{"formula": "NaCuZrTe3", "sg": "Pnma", "case": "(001) surface, 5.4 Å film", "xc": "hybrid DFT (HSE06)", "average nearest-neighbor distance [Å]": 2.749, "vertical distance between the film's topmost and bottommost nuclei [Å]": 4.318, "shortest interatomic distance [Å]": 2.571}